We ran HSE06 on KNa$_4$Cl$_5$ [Immm, #71] and found that its a-axis length is 4.069 Å, its b-axis length is 5.879 Å, its unit-cell parameter c is 20.54 Å, its mass density is 2.084 g/cm³ and its mean nearest-neighbor separation is 2.830 Å. We ran BLYP on D1a TiCu$_4$ (biaxially strained by +4.5% in the (001) plane) and found that its density of states within about 0.2 eV of the Fermi energy is 0.472 states/eV per atom.